* BeGeN2 (I-42d), neutral N vacancy: r²SCAN total magnetic moment difference (cell with one vacancy minus perfect cell) 1 μ_B
* NaCdBi (Pnma), (100) surface: r2SCAN+rVV10 surface energy per unit area 0.41 J m-2
* LaAu3Si2 (Cmcm): r2SCAN+rVV10 rigidity modulus 45 GPa, Young's modulus 120 GPa
* EuGaGe (P6_3/mmc): r²SCAN formation energy per atom -0.71 eV/atom
* Zr3Cu3O (Fd-3m), F interstitial: r²SCAN binding energy E_b of one inserted F atom 4.19 eV, volume change on inserting one F atom 2.7 Å³, Δμ_tot of the cell upon incorporation of a single F atom 0.00 μ_B
* ilmenite-type MgSnO3 (R-3): DD-RSH-CAM with spin-orbit coupling calculated electronic band gap 6.03 eV [experimental value: MgSnO3 (phase not stated): optical gap = 3.38 eV (film, direct allowed, spray-deposited from 1:1 Mg:Sn solution, annealed at 500 C, Tauc plot)]
* In24SbAs7O56 (C2): r²SCAN magnetic moment 0.00 μB per atom
* CsErCdTe3 (Cmcm): r2SCAN+rVV10 (remark: 4f moments left out) magnetic moment 0.00 μB per atom
* Zr5Sn3B (P6_3/mcm): r²SCAN ρ_calc 7.40 g/cc, ΔE vs. competing phases -32 meV atom⁻¹, crystal binding energy relative to isolated atoms 5.68 eV/atom, total DOS at the Fermi energy 0.54 per eV per atom
* Zr4N5 (C2/m), Mg interstitial: r²SCAN Δμ_tot of the cell upon incorporation of a single Mg atom 0.00 μ_B
* Pd5AuTe (P4/mmm), (113) surface: r²SCAN surface energy per unit area 1.14 J m-2
* Sr4LaFe4CrO15 (Cm): r²SCAN volume per atom 11.3 A^3/atom
* Sr2TmBiO6 (P2_1/c): the study of doping limits (r2SCAN, against HSE06's band edges) E_pin(p-type) − E_VBM 1.42 eV, n-type pinning energy below the CBM 0.68 eV
* Sc5GeS5 (101) (C2/m): r²SCAN work function Φ 3.76 eV
* Rb2LiSbCl6 (Fm-3m): r2SCAN+rVV10 magnetic moment 0.00 μB per atom
* RbLiZn2O3 (P4_2/mnm): r2SCAN+rVV10 STH level depth 1.15 eV, energy gain upon hole self-trapping 0.31 eV